Calculated properties

Calculations on a Si atom (bonded to 1 O at 1.68 Å and 3 Si at 2.30 to 2.33 Å; 3.9 Å from the defect's centre; 1.1 Å into the Si from the interface) at a Si vacancy (charge -1; spin moment 1 μB; 1.0 Å into the Si from the interface) in a stack of SiO2 on Si(110) with HSE06 ΔSCF (remark: atoms' shifts narrowly missed their lab check; one small model of the interface; the mean of any spin-split line; the frozen core made Si's shifts 12% too large in test molecules) yield a core-level Si 2p binding-energy shift (relative to the same atom without the defect) of -0.53 eV.